Simulation summary

At the PBE0-D3(BJ)//ωB97X-D3(BJ) level, the gas-phase electron–POF$_2$ collision process yielding the POF⁺ fragment ion, a neutral F atom and 2 free electrons (remark: not checked against measurements) shows a thermodynamic threshold (T = 0 K) of 15.10 eV. According to rev-vdW-DF2//r2SCAN+rVV10, the reaction Ti(CH3)* + F* + Al(CH3)3(g) → Ti(CH3)2* + AlF(CH3)2(g) at a top Ti atom (originally bonded to 4 O and 2 F) on anatase TiO$_2$(101) fluorinated to 10.3 F per nm² (lateral cell area of 1.16 nm²) (remark: not checked against measurements; a state may be metastable) has a ΔE of ligand uptake of 0.40 eV.